First-principles data

GGA-PBEsol predicts that the sodium aluminum selenide NaAlSe2 (I4/mcm) has a ΔE_f of -1.0 eV atom⁻¹. OFR2 gives CoPdNiSi6 (P3m1) a ΔE_f of -0.3 eV atom⁻¹. SevenNet-0+D3(BJ) (machine-learned potential) predicts that In4Ga2P5As (P3m1) has a ΔE_f of -0.2 eV atom⁻¹. DFT-LDA gives Sr3Ta2O3S4 (P63) a ΔE_f of -2.5 eV atom⁻¹.